Crystal & Symmetry & Case & Functional & Remark & Result \\
\hline
Si(100)-(2×1) with the dangling bond of each dimer atom saturated by H & - & band of the Si-H stretch of SiH bonded to three Si (one mode per cell) at the reacting site before the step Si-H* + SiPh(OMe)3 → Si-SiPh(OMe)2* + MeOH, 1.2 nm² cell & DFT-PBEsol & - & harmonic wavenumber 2095 cm-1 \\
zinc blende GaAs & - & defect pair of a gallium-site vacancy and a nitrogen substitutional on arsenic (VGa–NAs), charge -1, C3v symmetry, local vibrational mode: the highest of 2, 2-fold degenerate & HSE06 at r2SCAN's lattice & the ground state's spin is unsure; the cell may be too small & harmonic wavenumber (64-site cell, one k-point) 623 cm-1 \\
amorphous SiO₂ slab bearing 4.1 OH per square nanometer of surface & - & band of the antisymmetric C-H stretch of CH3 bonded to N (the lower in wavenumber of 2 such; 2 modes per cell) at the reacting site before the step (O)2Hf(NEtMe)2* + H2O → (O)2Hf(NEtMe)(OH)* + HNEtMe (earlier: Hf(NEtMe)4 binds at O-H and loses NEtMe as HNEtMe, then the grafted group loses NEtMe as HNEtMe to another O-H), 1.5 nm² cell & r2SCAN+rVV10 & such values missed their lab check in r2SCAN+rVV10; one small patch, and a learned potential made the glass & harmonic wavenumber (intensity-weighted mean) 2988 cm-1; anharmonic wavenumber (Morse estimate) 2851 cm-1; harmonic wavenumber with D in place of H 2213 cm-1 \\
diamond-cubic Ge & Fd-3m & C on Ge's site next to interstitial H, at the measured lattice, charge 0, C3v symmetry, local vibrational mode: the highest of 4, mainly a stretch of C-H & RPBE & - & harmonic wavenumber (64-site cell, one k-point) 2655 cm-1 \\
bare Mo(110) & - & band of the symmetric stretch of H bonded to Mo and Si (mixed with the antisymmetric stretch of H bonded to Mo and Si; 2 modes per cell) at the reacting site before the step Cl* + SiH3* → SiH3Cl (earlier: SiH3Cl dissociates at its bond to Cl), 1.1 nm² cell & rev-vdW-DF2 & such values missed their lab check in r2SCAN+rVV10 & harmonic wavenumber (intensity-weighted mean) 1479 cm-1 \\
clean Ir(111) & - & band of the antisymmetric C-H stretch of CH3 bonded to Ir (2 modes per cell) at the reacting site before the step Me* → CH2* + H* (earlier: Me is adsorbed alone), 1.0 nm² cell & r2SCAN+rVV10 & such values missed their lab check in r2SCAN+rVV10 & harmonic wavenumber (intensity-weighted mean) 3105 cm-1; anharmonic wavenumber (Morse estimate) 2972 cm-1; harmonic wavenumber with D in place of H 2301 cm-1 \\
hafnon (HfSiO₄) & - & defect pair of an yttrium substitutional on hafnium and a boron substitutional on silicon (YHf–BSi), charge 0, Cs symmetry, local vibrational mode: the 2nd highest of 3 & HSE06 at r2SCAN's lattice & its lab check passed, but had no case like this; may lie within the host's longitudinal optical band & harmonic wavenumber 1181 cm-1 \\
α-Al₂O₃(0001) (hydroxylated, bridging OH: 15.3 nm⁻²) & - & band of the symmetric C-H stretch of CH2 bonded to two C (one mode per cell) at the reacting site after the step Ru(chd)(CO)3 → Ru(chd)(CO)2* + CO (chd = 1,3-cyclohexadiene), 1.4 nm² cell & DFT-PBEsol & such values missed their lab check in r2SCAN+rVV10; the product may have lower forms & harmonic wavenumber 2938 cm-1 \\
sphalerite-type ZnS(110) with a 2:1 mix of molecular and dissociated (SH + H) H₂S, totaling one molecule per surface Zn & - & band of the S-H stretch of hydrogen-bonded SH2 bonded to Zn (one mode per cell) at the reacting site before the step S-H* + SiMe3(NMe2) → S-SiMe3* + HNMe2, 1.2 nm² cell & r2SCAN+rVV10 & - & harmonic wavenumber 2242 cm-1; harmonic wavenumber with D in place of H 1612 cm-1 \\
CuAu-I ordered In₀.₅Ga₀.₅As & P4̄m2 & silicon substitutional on gallium (SiGa), In and Ga in alternate (001) planes (the real alloy is mostly random), charge +1, D2d symmetry, local vibrational mode: the 2nd highest of 2 & HSE06 at r2SCAN's lattice & - & harmonic wavenumber (64-site cell, one k-point) 357 cm-1 \\
β-Si₃N₄(0001) with NH₂ and NH coverages of 6.0 and 6.0 nm⁻² & - & band of the symmetric N-H stretch of hydrogen-bonded NH2 bonded to Si (one mode per cell) at the reacting site after the step Ru(dmbd)(CO)3 → Ru(dmbd)(CO)2* + CO (dmbd = 2,3-dimethylbutadiene), 1.5 nm² cell & DFT-PBEsol & such values missed their lab check in r2SCAN+rVV10; the product may have lower forms & harmonic wavenumber 3386 cm-1 \\
hydroxylated monoclinic HfO₂(1̄11) slab carrying 2.3 bridging and 2.3 terminal OH groups per square nanometer & - & band of the Ti-O stretch of O bonded to Hf and Ti (mixed with the bend of OH bonded to two Hf; one mode per cell) at the reacting site after the step O-H* + TiCl4 → O-TiCl3* + HCl, 1.3 nm² cell & r2SCAN+rVV10 & such values missed their lab check in r2SCAN+rVV10; the product may have lower forms & harmonic wavenumber 826 cm-1; harmonic wavenumber with D in place of H 820 cm-1 \\
rutile SnO2 & P42/mnm & Si on Sn's site, charge 0, D2h symmetry, local vibrational mode: the 2nd highest of 3, mostly of atoms other than the defect's Si, in a phonon gap & HSE06 at r2SCAN's lattice & its lab check passed, but had no case like this; may lie within the host's longitudinal optical band & harmonic wavenumber 394 cm-1 \\
zinc blende ZnSe & F4̄3m & defect pair of an indium substitutional on zinc and a chlorine substitutional on selenium (InZn–ClSe), charge 0, Cs symmetry, local vibrational mode: the only one & PBEsol at r2SCAN's lattice & the structure may be metastable in r2SCAN & harmonic wavenumber (64-site cell, one k-point) 257 cm-1 \\
zinc blende InP & - & defect pair of a phosphorus-site vacancy and a beryllium substitutional on indium (VP–BeIn), charge +2, C3v symmetry, local vibrational mode: the 2nd highest of 4 found about its light atoms & DFT-r2SCAN & the defect has a further local mode, which wasn't calculated; further local modes may be missing; less sure, as it changed much with one k-point; may lie within the host's longitudinal optical band & harmonic wavenumber 350 cm-1 \\
alpha-quartz GeO₂ & - & defect pair of an oxygen-site vacancy and a phosphorus substitutional on germanium (VO–PGe), charge -1, C1 symmetry, local vibrational mode: the highest of 7, mainly a stretch of O-P & PBEsol at r2SCAN's lattice & its lab check passed, but had no case like this & harmonic wavenumber 1181 cm-1 \\
AlN(101̄0) with 1 ML OH atop surface Al and 1 ML H atop surface N (one per site) & - & band of the O-H stretch of weakly hydrogen-bonded OH bonded to Al (3 modes per cell) at the reacting site before the step O-H* + Hf(NMe2)4 → O-Hf(NMe2)3* + HNMe2, 0.9 nm² cell & r2SCAN+rVV10 & - & harmonic wavenumber (intensity-weighted mean) 3751 cm-1; harmonic wavenumber with D in place of H 2732 cm-1 \\
clean Ag(111) & - & band of the skeletal bend at N bonded to two Ag and two C (mixed with the rock of CH3 bonded to N; one mode per cell) at the reacting site after the step SiMe3(NMe2) → SiMe3* + NMe2*, 1.2 nm² cell & r2SCAN+rVV10 & such values missed their lab check in r2SCAN+rVV10; the product may have lower forms & harmonic wavenumber 479 cm-1; harmonic wavenumber with D in place of H 401 cm-1 \\
2H-MoS2 & P63/mmc & Cl on S's site next to N on S's site, 2H polytype, at the measured lattice, charge -1, Cs symmetry, local vibrational mode: the 2nd highest of 4 & RPBE & - & harmonic wavenumber 567 cm-1 \\
clean Ru(0001) & - & band of the C-H stretch of CH bonded to two C and Ru (the lower in wavenumber of 2 such; one mode per cell) at the reacting site after the step Cu(acac)2 → Cu(acac)* + acac*, 1.0 nm² cell & r2SCAN+rVV10 & such values missed their lab check in r2SCAN+rVV10; the product may have lower forms & harmonic wavenumber 3080 cm-1; anharmonic wavenumber (Morse estimate) 2948 cm-1; harmonic wavenumber with D in place of H 2267 cm-1 \\
wurtzite GaN & P6₃mc & defect pair of an interstitial fluorine atom and an interstitial fluorine atom (Fᵢ–Fᵢ), charge -2, Cs symmetry, local vibrational mode: the highest of 3 found about its light atoms, shared by the defect's F and F, in a phonon gap & PBEsol at r2SCAN's lattice & its lab check passed, but had no case like this & harmonic wavenumber (72-site cell, one k-point) 449 cm-1 \\
hydroxylated hexagonal La₂O₃(0001) surface with 10.0 OH/nm² & - & band of the bend of OH bonded to three La (the lower in wavenumber of 2 such; one mode per cell) at the reacting site before the step O-H* + SiMe3(NMe2) → O-SiMe3* + HNMe2, 1.2 nm² cell & r2SCAN+rVV10 & such values missed their lab check in r2SCAN+rVV10; one of several forms of this termination & harmonic wavenumber 373 cm-1; harmonic wavenumber with D in place of H 274 cm-1 \\
hydroxylated monoclinic ZrO₂(001) (bridging OH density 7.5 nm⁻²) & - & band of the O-H stretch of hydrogen-bonded OH bonded to two Zr (2 modes per cell) at the reacting site before the step O-H* + HfCl4 → O-HfCl3* + HCl, 1.1 nm² cell & r2SCAN+rVV10 & such values missed their lab check in r2SCAN+rVV10 & harmonic wavenumber (intensity-weighted mean) 3542 cm-1; harmonic wavenumber with D in place of H 2578 cm-1 \\
zinc-blende AlAs & F-43m & vacancy of Al next to interstitial H, charge 0, C3v symmetry, local vibrational mode: the 2nd highest of 2, a bend or wag of H across its bond to As, 2-fold degenerate & RPBE at r2SCAN's lattice & the ground state's spin is unsure & harmonic wavenumber (64-site cell, one k-point) 516 cm-1 \\